PBEsol, from the optical spectrum run on Li5Mg3Pd5Ge5 [No. 160], wavelength: 532, thickness: 10 finished: plasma energy of the free electrons = 6.09 eV